{"formula": "clean (100)-oriented TiN surface", "case": "surface N atom (bonded to 5 Ti, and to Ta of the adsorbate; 0.1 Å above the adsorbate-free surface's top heavy atom) beside the adsorbed product of the step Ta(NtBu)(NEt2)3 → Ta(NtBu)(NEt2)2* + NEt2*, coverage 0.86 per nm²", "xc": "r²SCAN ΔSCF on r²SCAN+rVV10 geometries", "remark": "its lab check passed, but had no case like this; the product may have lower forms", "N 1s binding energy (referenced to the Fermi level, calibrated to one measured line) [eV]": 397.77, "N 1s binding energy shift relative to the substrate peak [eV]": 0.55, "N 1s BE shift from the substrate line (initial-state part only) [eV]": 0.48, "core-hole screening contribution to the N 1s BE shift relative to the substrate signal [eV]": 0.07}
{"formula": "pristine Cu(111)", "case": "N atom (bonded to 2 C and Si, and to Cu of the surface) of intact adsorbed SiH2(NEt2)2, coverage 0.67 per nm²", "xc": "r²SCAN ΔSCF on r²SCAN+rVV10 geometries", "remark": "its lab check passed, but had no case like this", "N 1s binding energy (referenced to the Fermi level, calibrated to one measured line) [eV]": 398.61}
{"formula": "β-Si3N4 (0001) with surface densities of 6.0 nm⁻² for NH2 and 6.0 nm⁻² for NH", "case": "surface N atom (bonded to 2 H and Si, and to Cr of the adsorbate; donating an H bond to N; level with the adsorbate-free surface's top heavy atom) beside the adsorbed product of the step Cr(CO)6 → Cr(CO)5* + CO, coverage 0.67 per nm²", "xc": "r²SCAN ΔSCF on r²SCAN+rVV10 geometries", "remark": "its lab check passed, but had no case like this; the product may have lower forms", "N 1s core-level binding energy (CLBE, from the surface's pre-adsorption vacuum level, aligned to one measured peak) [eV]": 402.38, "N 1s binding energy shift relative to the substrate peak [eV]": 1.96, "N 1s BE shift from the substrate line (initial-state part only) [eV]": 1.51, "core-hole screening contribution to the N 1s BE shift relative to the substrate signal [eV]": 0.45}
{"formula": "hydroxylated α-Al2O3(0001) surface with 15.3 bridging OH groups per nm²", "case": "N atom (in a molecule with no bond to the surface; bonded to 2 C and Si; accepting an H bond from O; one of 2 alike) of intact adsorbed SiMe2(NMe2)2, coverage 0.73 per nm²", "xc": "r²SCAN ΔSCF on r²SCAN+rVV10 geometries", "remark": "its lab check passed, but had no case like this", "N 1s core-level binding energy (CLBE, from the surface's pre-adsorption vacuum level, aligned to one measured peak) [eV]": 403.21}
{"formula": "bare m-HfO2(-111) surface", "case": "N atom (in C6H18N3Zr; bonded to 2 C and Zr) of the adsorbed product of the step Zr(NMe2)4 → Zr(NMe2)3* + NMe2*, coverage 0.76 per nm²", "xc": "r²SCAN ΔSCF on r²SCAN+rVV10 geometries", "remark": "its lab check passed, but had no case like this; the product may have lower forms", "N 1s core-level binding energy (CLBE, from the surface's pre-adsorption vacuum level, aligned to one measured peak) [eV]": 403.05}
{"formula": "bare cubic TaN(100), distorted", "case": "surface N atom (bonded to 2 Ta, and to Si of the adsorbate; 0.9 Å above the adsorbate-free surface's top heavy atom) beside reacted SiH3 (split into SiH (on N and Ta) and 2 × H (on Ta)), coverage 0.65 per nm²", "xc": "RPBE ΔSCF on r²SCAN+rVV10 geometries", "remark": "its lab check passed, but had no case like this; the thin slab distorts; the surface is metastable, as it has a lower form; the slab is probably too thin, so it may be 0.4 eV off; other products may be lower", "N 1s binding energy (referenced to the Fermi level, calibrated to one measured line) [eV]": 396.53, "N 1s binding energy shift relative to the substrate peak [eV]": -1.92}
{"formula": "pristine Ir(111)", "case": "N atom (in C4H12N2Si; bonded to 2 C and Si) of reacted SiH2(NMe2)2 (split into C4H12N2Si (on Ir) and 2 × H (on Ir)), coverage 0.98 per nm²", "xc": "r²SCAN ΔSCF on r²SCAN+rVV10 geometries", "remark": "its lab check passed, but had no case like this; other products may be lower", "N 1s binding energy (referenced to the Fermi level, calibrated to one measured line) [eV]": 398.17}